DFT results

4Hb-TaS₂ [P6₃/mmc], Au substitutional on Ta (site 1 of 2), 1 in 12 / rVV10 / ΔE_sub: 4.3 eV
As₃Se₄, Sb substitutional on As (site 1 of 2) in a sheet, 1 in 12 / GAM (remark: doubtful: it includes the strain energy of another functional's geometry) / ΔE_sub: -0.4 eV
PbSe2 [I4/mcm], Sb substituting for Se, 1 in 16 / r²SCAN / ΔE_sub: 1.0 eV
sodium scandium indium chloride (NaScIn₂Cl₆) [R3], Cd substitutional on In (site 2 of 2), 1 in 8 / r²SCAN / ΔE_sub: 1.2 eV
strontium silver vanadium oxide (SrAgVO₄) [P2₁/m], Pb substitutional on Ag, 1 in 4 / r²SCAN (remark: doubtful: a missing or small moment may come from starting with too little spin, or none) / ΔE_sub: -0.2 eV
lanthanum platinum zinc boride (La₃Pt₉ZnB₂) [P3̄m1], Cl substitutional on B, 1 in 4 / HSE / ΔE_sub: 1.3 eV
Ag-Zn-Sn compound Ag₂Zn₂Sn [P4/mbm], Li substitutional on Zn, 1 in 12 / DFT-LDA (remark: doubtful: it includes the strain energy of another functional's geometry) / ΔE_sub: -0.7 eV
rhombohedral LaGaO3 [R-3c], Ag substituting for Ga, 1 in 8 / r²SCAN / ΔE_sub: 6.3 eV
In₇GaP₄As₄ [Pmm2], S substitutional on As (next to 4 In), 1 in 8 / r²SCAN (remark: doubtful) / ΔE_sub: -0.1 eV
hafnium tin sulfide (HfSnS₄) [P3m1], La substitutional on Hf (site 1 of 2), 1 in 6 / vdW-DF2 / ΔE_sub: 0.5 eV
Mo₂V₂S₃Se₅ [Pm], Ta substitutional on vanadium (site 2 of 2), 1 in 4 / HSE06+D3(BJ) (remark: doubtful: it includes the strain energy of another functional's geometry) / ΔE_sub: -0.5 eV
iridium cobalt silicide (IrCo₇Si₈) [R3], Fe substitutional on Co (site 3 of 3), 1 in 14 / r2SCAN+rVV10 (remark: doubtful: it includes the strain energy of another functional's geometry) / ΔE_sub: 0.6 eV
Ta8Pt [Fmmm], Zr substituting for Ta (next to 8 Ta), 1 in 32 / GGA-PBEsol / ΔE_sub: 0.4 eV
lanthanum scandium nickel sulfide (LaScNiS₃) [P2₁/m], P substitutional on S (4-fold site), 1 in 12 / PET-OMat-S (machine-learned potential) / ΔE_sub: 0.8 eV
Ir-Cu-Al compound Ir₂Cu₃Al₅ [C2/m], Ag substitutional on Cu (10-fold site), 1 in 12 / DFT-LDA (remark: doubtful: it includes the strain energy of another functional's geometry) / ΔE_sub: 0.5 eV
wurtzite CdSe [P6₃mc], Cu substitutional on Cd, 1 in 18 / HSE (remark: doubtful: it includes the strain energy of another functional's geometry) / ΔE_sub: 2.0 eV